Computed values

Compound, System, Method, Remark, "Core-level C 1s binding energy (from the vacuum level of the adsorbate-free surface, calibrated to one measured line) [eV]"
hydroxylated wurtzite ZnO(0001) with a bridging OH density of 5.6 × 10¹⁴ cm⁻², "C atom (in C6H15InN; bonded to 2 H and 2 C) of the adsorbed product of the step O-H* + InMe2(dmp) → O-InMe(dmp)* + CH4 (dmp = 3-dimethylaminopropyl), adsorbed at an areal density of 0.92/nm²", r2SCAN ΔSCF on r2SCAN+rVV10 geometries, "its lab check passed, but had no case like this; the slab has an unscreened polarization field; the slab's own field lowers the top's lines by roughly 0.2 eV against the substrate's; the product may have lower forms", 288.33
(101) surface of α-cristobalite SiO2 bearing 2.4 trimethylsiloxy and 2.4 OH groups per square nanometer, "C atom (in a molecule with no bond to the surface; bonded to H and 2 C; one of 4 alike) of intact adsorbed benzotriazole, adsorbed at an areal density of 0.61/nm²", HSE06 ΔSCF on r2SCAN+rVV10 geometries, "its lab check passed, but had no case like this; one of several forms of this termination", 289.98